Simulation summary

Compound; Space group; Method; Remark; Excess of the smallest direct bandgap over the fundamental bandgap at the DD-r2SCANH level [eV]
ZrFePo; F-43m; DD-r2SCANH with spin-orbit coupling; -; 0.62
CdI2-type SnSe2; -; DD-r2SCANH with spin-orbit coupling; -; 0.62
Cs3Al3OSe4S; P21/c; DD-r2SCANH with spin-orbit coupling; -; 0.05
CsGa3Se5; P21/c; DD-r2SCANH with spin-orbit coupling; -; 0.01
GaSbSe3; R3m; DD-r2SCANH with spin-orbit coupling; -; 0.14
ordered Ga0.5Al0.5Te; R3m; DD-r2SCANH with spin-orbit coupling; -; 0.60
rosiaite-type PbSb2O6; -; DD-r2SCANH with spin-orbit coupling; -; 0.40
αII-VO(PO4); -; DD-r2SCANH; -; 0.07
TeS; P3221; DD-r2SCANH with spin-orbit coupling; -; 0.30
WBSe3; P-3m1; DD-r2SCANH with spin-orbit coupling; -; 0.18
Ta2MoO8; Cmm2; DD-r2SCANH with spin-orbit coupling; -; 0.05
Ti(SeO3)2; P21/c; DD-r2SCANH with spin-orbit coupling; -; 0.19
TiSn2O6; P42/mnm; DD-r2SCANH with spin-orbit coupling; -; 0.00
Zn(OH)2·H2O; P1; DD-r2SCANH with spin-orbit coupling; -; 0.00
ZnCoRhO4; P4122; DD-r2SCANH with spin-orbit coupling; -; 0.00
MgPtF6; R-3; DD-r2SCANH with spin-orbit coupling; -; 0.02
Be2SiO4; I-42d; DD-r2SCANH; -; 0.06
CaTeO3; P63mc; DD-r2SCANH with spin-orbit coupling; -; 0.00
ordered Cs2Ga0.5Al0.5Bi2; Pnma; DD-r2SCANH with spin-orbit coupling; -; 0.00
BeGeAs2; I-42d; DD-r2SCANH with spin-orbit coupling; -; 0.46
KNa3Li4(O2)4; P-3m1; DD-r2SCANH; -; 0.00
ZnGe2Se; R3m; DD-r2SCANH with spin-orbit coupling; -; 0.25
Li2O; Pn-3m; DD-r2SCANH; -; 0.53
Th(CN2)2; Fddd; DD-r2SCANH with spin-orbit coupling; -; 0.08
La5GaTi4O17; Pnnm; DD-r2SCANH with spin-orbit coupling; -; 0.12
Ba(BrO3)2·H2O; Cc; DD-r2SCANH with spin-orbit coupling; -; 0.05
ordered Mg0.75Cd0.25Te; P-43m; DD-r2SCANH with spin-orbit coupling; -; 0.00
La2O2Te; I4/mmm; DD-r2SCANH with spin-orbit coupling; -; 0.18
Al2(CN2)3; R-3c; DD-r2SCANH; -; 0.02
CaSnTe2; P4/nmm; DD-r2SCANH with spin-orbit coupling; -; 0.02
LaNdO2(O2); Cm; DD-r2SCANH; 4f levels left out; 0.11
monoclinic ZnSiO3 pyroxene; -; DD-r2SCANH with spin-orbit coupling; -; 0.15